First-principles data

At the r2SCAN + T-matrix and Boltzmann transport level, carbon-site vanadium in zinc blende SiC (Q = +1 e, N_unpaired = 2, V shifted off the lattice site (quasi-interstitial with adjacent vacancy), free-carrier scattering omitted, N_defect = 1 x 10^20 cm^-3) (remark: this method missed its lab check on dopants that give free carriers; the defect's scattering is probably a little low; leaves out scattering by the defect's spin or reorientation; may not be converged in the phonon mesh) shows a LTC at 300 K with a 20 nm boundary MFP of 25.0 W/m-K, a LTC at 300 K with a 100 nm boundary MFP of 46.0 W/m-K and a LTC at 300 K with a 1000 nm boundary MFP of 67.9 W/m-K. According to HSE06, H interstitial near the a-Al2O3/β-Ga2O3(-201) interface (0.2 Å into the β-Ga2O3 from interface 1, bonded to 1 O at charge +1, bonded to 3 Al at charge -1) (remark: one site in one model; one charge is only metastable; this method missed its lab check) has a (+1/0) CTL referenced to the VBM of β-Ga2O3 of 5.90 eV, a transition level below conduction band of β-Ga2O3 (+1/0) of -1.71 eV, a thermodynamic charge-state transition energy (+1/0) measured from the valence band top of amorphous Al2O3 of 5.22 eV, a thermodynamic transition level (+1/0), energy below the conduction band minimum of amorphous Al2O3 of 0.22 eV, a (+1/-1) CTL referenced to the VBM of β-Ga2O3 of 4.34 eV and a transition level below conduction band of β-Ga2O3 (+1/-1) of -0.14 eV. According to r2SCAN+rVV10 + transition-state theory with a kT/h prefactor, a regular Al-O bond near the interface of Al2SiO5 on GaN(0001) (1.1 Å into the amorphous Al2SiO5 from interface 2, the N face, (000-1), of GaN against Al2SiO5, total charge 0, reaction: Al-O + H2 → Al-H + H-O) (remark: one path at one site in one model; the bonds that change differ from those named; the products have a lower arrangement; not checked against measurements) has a log10 kr (s⁻¹, ZPE-corrected, T = 125 °C) of 4.8 and a log10 kr (s⁻¹, ZPE-corrected, T = 400 °C) of 8.4. At the r2SCAN+rVV10 on rescaled rev-vdW-DF2 geometries level, O absorbed interstitially beneath the N-terminated (10-11) surface of ε-phase TaN (O adlayer at 4.8 at./nm² (4 at./cell), most weakly held atom buried at its energetically preferred site 2.15–4.3 Å down, rest of the layer still on the surface) (remark: the same calculation in rev-vdW-DF2 missed its lab check on pure metals) shows an energy referenced to oxygen adsorbed on the surface of 1.21 eV. According to rev-vdW-DF2, an ordered monolayer of the sulfonic acid C10H5F17O3S (R-SO3H → RSO3* + H*, R = 1H,1H,2H,2H-perfluorodecyl, H* on a surface anion) on pristine (001) facet of monoclinic-phase ZrO2 (molecular coverage 3.73 nm⁻², 1 per periodic cell) (remark: this kind of calculation missed its lab check; such tilts were far too large) has a θ_tilt of the chains (vs surface normal) of 22 °. At the G0W0@ωB97X-D3(BJ)//ωB97X-D3(BJ) level, gaseous ZnMe(NSi2H6) (name: (disilylamido)(methyl)zinc) shows a binding energy of occupied level 1, counted from the highest, with levels of like energy grouped of 9.6 eV. At the HSE06 level, Ta on Hf's site in HfZrO4 (P21) (an ordered alloy) shows a nearest-neighbour distance dNN of Ta (neighbour: O), charge -4 of 2.06 Å and a displacement of Ta from the lattice site in charge state -4 of 0.64 Å. At the ωB97X-D3(BJ) level, the gas-phase silylation Ti(N(CH3)2)4 + SiH2Cl2 → Ti(N(CH3)2)3(SiHCl2) + HN(CH3)2 shows a singlet TS entropy with respect to the isolated reactants (step 2 of 2, 298 K, 1 bar) of -192.9 J/(mol K) and a vibrational zero-point term in H(TS) − H(separated reactants) for elementary step 2 of 2 along the singlet route of 18.7 kJ mol⁻¹.